compound; space group; observed; theory; remark; result
Ba1 Ca1 Mg1 O8 Si2 Sr1; P3m1; -; DFT (r2SCAN); has imaginary modes; "electronic dielectric constant 3.16; index of refraction (n) 1.78; optical birefringence 0.044; electronic zero-frequency reflectivity R(0) 0.078; electronic dipole polarizability 17.8 Å³ per formula unit; maximum polar-mode LO frequency ωLO 1087 cm-1"
K2NiF4-type distrontium stannate; I4/mmm; -; hybrid DFT (HSE06); -; "electronic dielectric constant 3.50; index of refraction (n) 1.87; optical birefringence 0.022; electronic zero-frequency reflectivity R(0) 0.092; electronic dipole polarizability 11.3 Å³ per formula unit"
Bi1 Li1 O4 Pd2; P4/nmm; -; DFT (r2SCAN); -; "electronic dielectric constant 8.43; ε_ion 6.27; index of refraction (n) 2.90; optical birefringence 0.248; electronic zero-frequency reflectivity R(0) 0.238; electronic dipole polarizability 17.7 Å³ per formula unit"
2H-silver gallate; P6₃/mmc; -; hybrid DFT (HSE06); -; "electronic dielectric constant 5.07; index of refraction (n) 2.25; optical birefringence 0.085; electronic zero-frequency reflectivity R(0) 0.148; electronic dipole polarizability 6.58 Å³ per formula unit"
B4 H16 U1; Cmcm; -; r2SCAN+rVV10 and HSE06; has imaginary modes; "electronic dielectric constant 3.21; index of refraction (n) 1.79; optical birefringence 0.041; electronic zero-frequency reflectivity R(0) 0.080; electronic dipole polarizability 18.0 Å³ per formula unit; maximum polar-mode LO frequency ωLO 2644 cm-1"
Co1 Cr1 S3; P2₁/m; -; hybrid DFT (HSE06); -; "electronic dielectric constant 11.3; index of refraction (n) 3.37; optical birefringence 0.466; electronic zero-frequency reflectivity R(0) 0.294; electronic dipole polarizability 15.1 Å³ per formula unit"
θ-aluminum(III) oxide; -; "Al2O3 (amorphous): electronic permittivity = 3.2; Al2O3 (corundum): refractive index = 1.768 (white sapphire); Al2O3 (corundum, R-3c): size of the birefringence = 0.008 (single crystal, visible)"; DFT (r2SCAN); -; "electronic dielectric constant 2.97; ε_ion 5.37; index of refraction (n) 1.72; optical birefringence 0.010; electronic zero-frequency reflectivity R(0) 0.071; electronic dipole polarizability 4.43 Å³ per formula unit"
Ca1 Mn2 O6; C2/m; -; hybrid DFT (HSE06); -; "electronic dielectric constant 7.40; index of refraction (n) 2.72; optical birefringence 1.701; electronic zero-frequency reflectivity R(0) 0.214; electronic dipole polarizability 17.2 Å³ per formula unit"
Na3Fe5O9; C2/c; -; hybrid DFT (HSE06); -; "electronic dielectric constant 3.92; index of refraction (n) 1.98; optical birefringence 0.156; electronic zero-frequency reflectivity R(0) 0.108; electronic dipole polarizability 25.3 Å³ per formula unit"
β-disodium diuranate; -; -; hybrid DFT (HSE06); -; "electronic dielectric constant 3.56; index of refraction (n) 1.89; optical birefringence 0.213; electronic zero-frequency reflectivity R(0) 0.094; electronic dipole polarizability 17.6 Å³ per formula unit"
Lu3 O12 Y5; P1; -; hybrid DFT (HSE06); -; "electronic dielectric constant 3.58; index of refraction (n) 1.89; optical birefringence 0.002; electronic zero-frequency reflectivity R(0) 0.095; electronic dipole polarizability 32.1 Å³ per formula unit"
Ca1 Ge1 O4 Zn1; Cmcm; -; hybrid DFT (HSE06); -; "electronic dielectric constant 3.18; index of refraction (n) 1.78; optical birefringence 0.083; electronic zero-frequency reflectivity R(0) 0.079; electronic dipole polarizability 9.00 Å³ per formula unit"
BiCuSF2; Cmcm; -; DFT (r2SCAN); -; "electronic dielectric constant 5.56; ε_ion 51.0; index of refraction (n) 2.36; optical birefringence 0.205; electronic zero-frequency reflectivity R(0) 0.163; electronic dipole polarizability 12.7 Å³ per formula unit"
gamagarite (Ba₂FeV₂O₈(OH)); -; -; hybrid DFT (HSE06); -; "electronic dielectric constant 3.71; index of refraction (n) 1.92; optical birefringence 0.084; electronic zero-frequency reflectivity R(0) 0.100; electronic dipole polarizability 23.3 Å³ per formula unit"
Cu1 Ir1 O6 Sr3; C2/c; -; r2SCAN and HSE06; -; "electronic dielectric constant 4.35; ε_ion 7.65; index of refraction (n) 2.09; optical birefringence 0.230; electronic zero-frequency reflectivity R(0) 0.124; electronic dipole polarizability 19.1 Å³ per formula unit"
β-BaCu₂S₂; -; -; DFT (r2SCAN); -; "electronic dielectric constant 8.38; ε_ion 14.3; index of refraction (n) 2.89; optical birefringence 0.117; electronic zero-frequency reflectivity R(0) 0.237; electronic dipole polarizability 16.2 Å³ per formula unit"
B1 K2 Li1 O3; C2; -; hybrid DFT (HSE06); -; "electronic dielectric constant 2.41; index of refraction (n) 1.55; optical birefringence 0.048; electronic zero-frequency reflectivity R(0) 0.047; electronic dipole polarizability 7.22 Å³ per formula unit"
Ga4 Mg1 Ni1 O8; R3m; -; r2SCAN+U and HSE06; -; "electronic dielectric constant 3.62; ε_ion 6.37; index of refraction (n) 1.90; optical birefringence 0.001; electronic zero-frequency reflectivity R(0) 0.097; electronic dipole polarizability 16.0 Å³ per formula unit"
Ca3 Mo1 N3; Cmcm; -; r2SCAN+U and PBEsol+U; -; "electronic dielectric constant 8.62; ε_ion 11.9; index of refraction (n) 2.94; optical birefringence 0.157; electronic zero-frequency reflectivity R(0) 0.242; electronic dipole polarizability 19.6 Å³ per formula unit"
Au2 Ba1 Se4 Sn1; I222; -; hybrid DFT (HSE06); -; "electronic dielectric constant 6.93; index of refraction (n) 2.63; optical birefringence 0.381; electronic zero-frequency reflectivity R(0) 0.202; electronic dipole polarizability 36.5 Å³ per formula unit"
Ag2 Ca1 F8 Zn1; P-1; -; r2SCAN and HSE06; -; "electronic dielectric constant 2.63; ε_ion 4.65; index of refraction (n) 1.62; optical birefringence 0.202; electronic zero-frequency reflectivity R(0) 0.056; electronic dipole polarizability 14.4 Å³ per formula unit"
Ba2 F8 Ge1; C2/m; -; hybrid DFT (HSE06); -; "electronic dielectric constant 2.23; index of refraction (n) 1.49; optical birefringence 0.027; electronic zero-frequency reflectivity R(0) 0.039; electronic dipole polarizability 11.6 Å³ per formula unit"
Ni1 O6 Rh1 Ta1; P4₂nm; -; r2SCAN+U and HSE06; -; "electronic dielectric constant 10.6; ε_ion 35.9; index of refraction (n) 3.26; optical birefringence 0.079; electronic zero-frequency reflectivity R(0) 0.282; electronic dipole polarizability 17.7 Å³ per formula unit"
In1 Mg2 O6 Ta1; R3; -; DFT (r2SCAN); -; "electronic dielectric constant 3.96; ε_ion 11.2; index of refraction (n) 1.99; optical birefringence 0.026; electronic zero-frequency reflectivity R(0) 0.110; electronic dipole polarizability 13.3 Å³ per formula unit"
Dy2 O5 V1; P2₁/c; -; r2SCAN+U and HSE06; -; "electronic dielectric constant 3.97; ε_ion 12.0; index of refraction (n) 1.99; optical birefringence 0.134; electronic zero-frequency reflectivity R(0) 0.110; electronic dipole polarizability 12.8 Å³ per formula unit"
Cu2GaF6; Pnnm; -; hybrid DFT (HSE06); -; "electronic dielectric constant 5.25; index of refraction (n) 2.29; optical birefringence 1.768; electronic zero-frequency reflectivity R(0) 0.154; electronic dipole polarizability 15.9 Å³ per formula unit"
B2 Bi1 H1 O5; P3₁; -; hybrid DFT (HSE06); -; "electronic dielectric constant 3.77; index of refraction (n) 1.94; optical birefringence 0.000; electronic zero-frequency reflectivity R(0) 0.103; electronic dipole polarizability 9.89 Å³ per formula unit"
Cu2 Ge1 Se4 Sr1; I222; -; hybrid DFT (HSE06); -; "electronic dielectric constant 6.70; index of refraction (n) 2.59; optical birefringence 0.238; electronic zero-frequency reflectivity R(0) 0.196; electronic dipole polarizability 30.3 Å³ per formula unit"
Mg1 Na2 O8 P2 Sr1; C2/c; -; DFT (r2SCAN); -; "electronic dielectric constant 2.62; ε_ion 6.59; index of refraction (n) 1.62; optical birefringence 0.008; electronic zero-frequency reflectivity R(0) 0.056; electronic dipole polarizability 13.5 Å³ per formula unit"
Ag2CdI4; I-42m; -; r2SCAN and r2SCAN+rVV10; -; "electronic dielectric constant 4.50; ε_ion 1.91; index of refraction (n) 2.12; optical birefringence 0.008; electronic zero-frequency reflectivity R(0) 0.129; electronic dipole polarizability 33.0 Å³ per formula unit"
Ca2 O9 P2 Ti1; Cc; -; DFT (r2SCAN); -; "electronic dielectric constant 3.50; ε_ion 20.1; index of refraction (n) 1.87; optical birefringence 0.084; electronic zero-frequency reflectivity R(0) 0.092; electronic dipole polarizability 17.3 Å³ per formula unit"
calcium aluminum silicon nitride; P2₁; -; DFT (r2SCAN); -; "electronic dielectric constant 4.40; ε_ion 6.24; index of refraction (n) 2.10; optical birefringence 0.045; electronic zero-frequency reflectivity R(0) 0.125; electronic dipole polarizability 8.89 Å³ per formula unit"